Formula	Space group	Theory	Result
Rb3PbGe2Cl9	P-3m1	r²SCAN+rVV10	electron DOS mass m_de 0.71 mₑ; conduction-band effective DOS at 300 K 1.5e+19 cm^-3; CB1–CB2 separation 0.00 eV; effective hole mass 0.13 mₑ; valence band DOS mass 0.12 mₑ; valence band effective density of states N_v at 300 K 1e+18 cm^-3
Ba₃YTe₄	P2/c, monoclinic	r²SCAN+rVV10	occupied Te 5p band center relative to the Fermi level -3.56 eV
Na₃GaS₃	P2₁/c, monoclinic	r²SCAN shifted to the HSE06 gap	index of refraction for b-polarized light (589 nm) 2.03; principal refractive index at 589 nm (51° from a) 2.05; refractive index n for 589 nm light polarised at 22° to the c axis 2.06
BaPdGe₂	Pmmn, orthorhombic	r2SCAN	Pd NQCC (absolute value) 58.9 MHz; highest pure quadrupole resonance frequency of palladium 17.2 MHz; main component V_zz of the EFG tensor at Ge 3.18 ×10²¹ V/m²; asymmetry parameter η of the Ge EFG tensor 0.55; Ge NQCC (absolute value) 15.1 MHz; highest pure quadrupole resonance frequency of germanium 2.45 MHz
PdPtGe₂	P-3m1, trigonal	r2SCAN	CIE L* 83; CIE 1976 a* coordinate -3; b* value 3; chroma (C*_ab) 4
Ni₃Ir₂Pt₂	C2/m, monoclinic	r2SCAN	net magnetic moment μ 0.59 μB/atom
SrPt₂O₄	I4₁/a, tetragonal	r2SCAN	mean net atomic charge of Sr from Bader analysis 1.66 e; mean net atomic charge of Pt from Bader analysis 1.18 e; mean net atomic charge of O from Bader analysis -1.00 e
Ni₇Sn₂GeAs₂	I4/mmm, tetragonal	r2SCAN	reflectance at 450 nm 55 %; reflectance at 550 nm 65 %; reflectance at 633 nm 65 %; reflectance at 650 nm 65 %
Ni₂PtP	Cmcm, orthorhombic	r2SCAN	C11 307 GPa; C12 198 GPa; C13 182 GPa; C22 343 GPa; C23 183 GPa; C33 311 GPa
Sr2AgGaN	P21/m	r2SCAN	mean net atomic charge of Sr from Bader analysis 1.39 e; mean net atomic charge of Ag from Bader analysis -1.12 e; mean net atomic charge of Ga from Bader analysis 0.17 e; mean net atomic charge of N from Bader analysis -1.82 e
C₃₄H₃₀N₄O₂	P-1, triclinic	r²SCAN+rVV10	mean net atomic charge of C from Bader analysis 0.14 e; mean net atomic charge of H from Bader analysis 0.11 e; mean net atomic charge of O from Bader analysis -1.24 e; mean net atomic charge of N from Bader analysis -1.32 e
UIrGa	P-62m	r2SCAN	compression modulus 149 GPa